| Formula | Space group | Case | Functional | Hole mass (harmonic mean over directions) [m_e] | Energy relative to the unstrained cell [meV/atom] | Mean in-plane stress, positive in tension [GPa] |
|---|---|---|---|---|---|---|
| demicheleite-(Br) (BiSBr) | Pnma | -1.5% biaxial strain in the (100) plane | PBE+D3(BJ) | 0.811 | 2.455 | -0.971 |